| crystal | symmetry | functional | result |
|---|---|---|---|
| FeSb3(PO4)4 | Pm | r2SCAN+U | conduction-band density-of-states effective mass 23 m₀; effective density of states at the conduction band edge at room temperature 2.8e+21 cm^-3; ΔE to next CB (same spin) 0.03 eV; effective mass of holes 1.5 m₀; hole DOS effective mass 3.2 m₀; VB effective density of states at room temperature 1.5e+20 cm^-3 |
| FeNi2 intermetallic | C2/m, no. 12 | r2SCAN | Fe–Ni nearest-neighbor distance 2.46 Å; shortest Ni–Ni distance 2.46 Å |
| Mg3BiN | C2/m | r2SCAN | average volume per atom 19.4 Å³/atom |
| CaCr(PO4)2 | C2/m, no. 12 | r2SCAN+U | shear modulus G 58.7 GPa; modulus of elasticity 144 GPa; negative ratio of transverse to axial strain 0.22; density 3.34 g cm⁻³; bulk modulus −V(∂P/∂V) 76.3 GPa; universal elastic anisotropy (AU) 0.68 |